With DFT-r2SCAN, we obtain for FePb intermetallic (Cmmm) a volume of 20.6 Å³/atom.
With r2SCAN+rVV10, we obtain for HfSeTe (P3m1) (1.5 GPa) a volume of 26.8 Å³/atom.
With DFT-r2SCAN, we obtain for FeRu3Al8 intermetallic (Immm) a bulk modulus of 179 GPa.
With DFT-PBEsol, we obtain for GaAlB2N4 (Amm2) a calculated smallest direct gap of 3.125 eV.
With PET-OMAD-S (machine-learned potential), we obtain for Ru2PtAl3 (Cmmm) (at 4.5 GPa) (remark: without LO-TO splitting) a highest zone-center phonon of 363 cm-1.
Calculations on ilmenite-type LiNbO3 (R-3) with DFT-HSE06 yield a formation energy of -2.69 eV/atom. Measurements on LiNbO3 (R3c) find a formation enthalpy of -1338 kJ/mol.
Calculations on Cu2CdPbS2Se2 (Fmm2) with DFT-PBEsol yield an elastic Debye temperature of 207.9 K.
With DFT-HSE06, we obtain for Ge3S2Se3Te (P3m1) (on the lattice of Hf3S2Se3Te) a density of states within about 0.2 eV of the Fermi level of 0.323 states/eV per atom.
Calculations on GeHf2SiSb2 (P-4m2) with DFT-PBEsol yield a lowest optical phonon at the zone centre (negative if imaginary) of 94.33 cm⁻¹, a resistivity from phonons at 300 K (in the basal plane) of 14.61 μΩ cm, a resistivity from phonons at 300 K (along c) of 48.69 μΩ cm, an electron-phonon coupling constant λ of 0.317 and an electrons' mean free path at 300 K of 10.10 nm.
Calculations on the calcium manganese rhodium phosphide CaMnRhP2 (I-4m2) (+0.5% strain applied along the [100] axis) with DFT-r2SCAN yield a lowest optical phonon at the zone centre (negative if imaginary) of 171.5 cm⁻¹.
With DFT-r2SCAN, we obtain for Na2MgZrSe4 (P2/m) (-0.5% biaxial strain in the (010) plane) (remark: doubtful) a static dielectric constant of 27.0.
Calculations on Sb2SnSe5 (P1) with SevenNet-l3i5+D3(BJ) (machine-learned potential) yield a formation energy of -0.18 eV/atom.
With DFT-r2SCAN, we obtain for TiRhCuAl intermetallic (F-43m) a density of 7.250 g/cm³, a mean distance to the nearest neighbour of 2.618 Å, a lattice constant a of 6.046 Å and a mean distance from the Al site to its 8 nearest neighbours of 2.618 Å.
Calculations on Ca2MgNSb (P4/mmm) with DFT-r2SCAN yield a volume of 20.7 Å³/atom.
With DFT-PBEsol, we obtain for InSn intermetallic (Pm-3m) (remark: without LO-TO splitting) a highest zone-center phonon of 90 cm-1.
With DFT-r2SCAN, we obtain for K2NiF4-type dicalcium silicate ((100) in-plane biaxial strain of +1%) a calculated band gap of 4.87 eV.